DFT results

1. TiRh2Al3, (110) film, about 8 Å thick (on the ordered crystal's own axes), with Co for the outermost Al: PBEsol average DOS within approximately ±0.2 eV of the Fermi level 1.103 states/eV per atom, near-E_F spin polarization -19.23 %, maximum spin magnetic moment on a single atom 1.969 Bohr magnetons
2. CrHO₂ in Pc, Ni substitutional on Cr, on 1 of 12 sublattice sites: r2SCAN net spin magnetic moment per cell 0.011 Bohr magnetons, maximum spin magnetic moment on a single atom 2.537 Bohr magnetons
3. AgCCrY₂ in P4/mmm, Lu substitutional on Y, on 1 of 12 sublattice sites: r2SCAN+rVV10 average DOS within approximately ±0.4 eV of the Fermi level 0.414 states/eV per atom, near-E_F spin polarization -4.71 %, net spin magnetic moment per cell 15.21 Bohr magnetons, maximum spin magnetic moment on a single atom 2.462 Bohr magnetons
4. In2AlN3 in P63mc, neutral Al vacancy, 48-atom cell: PBEsol (remark: doubtful: the moment doesn't fit the electron count, so bands are partly filled on this k-mesh) net spin magnetic moment per cell 2.75 Bohr magnetons, maximum spin magnetic moment on a single atom 0.507 Bohr magnetons
5. AsGa₂P in Cm, Si substitutional on As (site 2 of 2), dopant: Si, 25%: r2SCAN+D3(BJ) calculated widest gap in the density of states around E_F 1.030 eV, calculated HOMO-LUMO energy gap ΔE_HL 0.000 eV [expt.: undoped GaP0.5As0.5 (alloy, F-43m): band gap = 2.05 eV]
6. Ir₃Sc₅ in P1̄, Ti substitutional on Sc (site 2 of 3), on 1 of 20 sublattice sites: PBEsol substitution energy E_sub 0.58 eV
7. (010) BiIn₃Se₆ surface in P2₁/m, 8.3 Å thick: r2SCAN+rVV10 E_vac − E_CBM 4.21 eV
8. Ba4Au2AsP in P2/m, neutral As vacancy, 32-atom cell: r2SCAN+D3(BJ)-ATM (remark: doubtful) net spin magnetic moment per cell 0.328 Bohr magnetons, maximum spin magnetic moment on a single atom 0.027 Bohr magnetons
9. (110) Mg₂STe surface in I4̄2d, 8.6 Å thick: r2SCAN E_vac − E_CBM 2.91 eV
10. (100) Ca₅LaN₄ surface in C2/m, 7.6 Å thick: MACE-MPA-0 (machine-learned potential) E_surf 0.47 J/m^2
11. (100) Cu₄Pt₃ surface in C2/m, 15.6 Å thick: HSE06 (remark: doubtful) electron work function 4.70 eV
12. Al₇As₄P₃ in R3m, neutral As vacancy defect (site 4 of 4), simulation box of 42 atoms: HSE06 calculated HOMO-LUMO energy gap ΔE_HL 0.000 eV